Computed values

HSE run on baddeleyite-type HfO2, Al-for-Hf substitution neighboring an Al-for-Hf substitution (Al_Hf–Al_Hf), charge -1, spin 1/2, about C1 symmetry, nucleus: Al with 4 O at 1.84 to 1.88 Å, part of the defect, 2.62 Å from the atom with the most spin (remark: this charge is never the stable one; the isotropic part lacks core polarization) finished: aluminum-27 A-tensor principal value closest to zero = -12.2 MHz, principal ²⁷Al hyperfine coupling of second-largest magnitude = -13.0 MHz, principal ²⁷Al hyperfine coupling of largest magnitude = -13.4 MHz